First-principles data

Task: estimate the LDA result for IrKCs2O6 in Fm-3m.
Answer: mean atomic volume 17 A^3/atom

Q: What does GGA-PBEsol give for TlScK2Cl6 in R3 (R3 chemical order, 80% hetero-pairs)?
A: The mean atomic volume is 30 A^3/atom.

Q: What does r2SCAN+SOC give for ZnRu4Mo3 in R-3m?
A: The mean atomic volume is 14 A^3/atom.

Task: estimate the SevenNet-l3i5 (machine-learned potential) result for In5Ru4Fe in P4/mmm.
Answer: mean atomic volume 17 A^3/atom

Task: estimate the GGA-PBEsol result for LuBaP2O8 in P-3m1 ((0001) in-plane biaxial strain of +1%).
Answer: mean atomic volume 16 A^3/atom

Q: What does MACE-MPA-0 (machine-learned potential) give for Co5Fe in Cmmm?
A: The mean atomic volume is 11 A^3/atom.

Q: What does PET-OMat-S (machine-learned potential) give for Ag8SbP2 in C2/m?
A: The mean atomic volume is 19 A^3/atom.

Q: What does r²SCAN give for PbHg4S3Se2 in C2/m?
A: The mean atomic volume is 23 A^3/atom.